DFT results

Within Slack's formula on r2SCAN's elastic constants, BaZnAs₂ (No. 44) is found to have a lattice thermal conductivity at 300 K from the Slack model of 5.5 W m-1 K-1.
Within Slack's formula on PBEsol's elastic constants, Li₂HgS₂ (No. 139) is found to have a lattice thermal conductivity at 300 K from the Slack model of 0.1 W m-1 K-1.
Within Slack's formula on r2SCAN's elastic constants, alpha-sodium aluminate (No. 166) is found to have a lattice thermal conductivity at 300 K from the Slack model of 62.8 W m-1 K-1.
Within Slack's formula on r2SCAN's elastic constants, stannite-type copper zinc germanium sulfide is found to have a lattice thermal conductivity at 300 K from the Slack model of 4.8 W m-1 K-1.